Calculated properties

titanium indium nitride (Ti2InN) (R-3m, #166) by DFT (r2SCAN) -> V/N 15 Å³ per atom
V10Ge5C6 (P-6m2, #187) by DFT (r2SCAN) -> V/N 12 Å³ per atom
Al2Ga3Ru5Fe5Ta5 (P4/nmm, #129) by DFT (r2SCAN) -> V/N 14 Å³ per atom
Sc2ON (P4/mmm, #123) by DFT (r2SCAN) -> V/N 11 Å³ per atom